Simulation summary

trigonal intermetallic La₃RhAg₂In₃ (P31m, #157) | DFT (PBEsol) | electronic DOS in a window of about ±0.4 eV centered on the Fermi energy 0.873 states/eV per atom
SrNi3Al2 (P6/mmm), In substituting for Al, 1 in 12 | r2SCAN meta-GGA | electronic DOS in a window of about ±0.4 eV centered on the Fermi energy 0.423 states/eV per atom
Sr2CuP2O8 (C2/m) | HSE06 hybrid DFT (remark: not the ground state; doubtful) | calculated maximum bandgap in the neighbourhood of the Fermi energy 3.670 eV
triclinic palladium bismuth oxide Pd₂BiO₄ (P1̄, #2), point defect In_Bi, 1 in 4 | PBEsol+DMFT | largest lasting magnetic moment of any d shell in the paramagnetic regime 0.725 μB | maximum short-time (τ = 0) d-shell moment 1.200 μB
GaAlPAs (P3m1) | r2SCAN meta-GGA | unit-cell parameter a 3.925 Å | c 6.465 Å
orthorhombic radium palladium oxide RaPdO₂ (Cmcm, #63), point defect P_O, 1 in 16 | r2SCAN+D3(BJ) (remark: doubtful: it includes the strain energy of another functional's geometry) | substitution energy 3.19 eV
hexagonal yttrium manganese aluminum germanide Y₃MnAl₃Ge₂(101̄0) slab (P6̄2m, #189), 17.9 Å film | r2SCAN meta-GGA (remark: not the ground state) | average distance from each atom to its closest neighbor 2.744 Å | distance between the top and bottom atomic planes of the slab 16.88 Å | minimum distance between any two atoms 2.630 Å
TaMoN (P4/nmm) | r2SCAN+rVV10 | electronic DOS in a window of about ±0.4 eV centered on the Fermi energy 0.257 states/eV per atom
tetragonal W₂MoGe₂Si₄(1 1 0) slab (I4mm, #107), 6.9 Å film | SevenNet-l3i5 (machine-learned potential) | surface energy σ 1.48 J/m2
rhombohedral Ir₄Bi₃AsS₄ (R3, #146) | GW (G0W0@r2SCAN) | calculated bandgap 1.45 eV
Pd3In (Pmmn), (100) surface, 9.2 Å film | DFT (PBEsol) | electronic DOS in a window of about ±0.2 eV centered on the Fermi energy 0.522 states/eV per atom
monoclinic Ga₄Al₂N₃P₃ (P2, #3), neutral point defect V_Al (site 2 of 2), 24-atom cell, from the pure elements | r2SCAN meta-GGA | defect formation energy 3.75 eV
tetragonal intermetallic Y₂Au₃AgGa₄ (P4̄m2, #115) | r2SCAN meta-GGA | unit-cell parameter a 4.255 Å | c 10.78 Å
cubic potassium barium mercury antimonide KBaHgSb (F4̄3m, #216) | DFT (PBEsol) | V/N 34.1 Å3/atom
tetragonal BSi₂P (I4̄2d, #122) | r2SCAN+D4 | V/N 15.1 Å3/atom
orthorhombic intermetallic LaIrAuAl₅ (Imm2, #44) | r2SCAN meta-GGA | electronic DOS in a window of about ±0.2 eV centered on the Fermi energy 0.296 states/eV per atom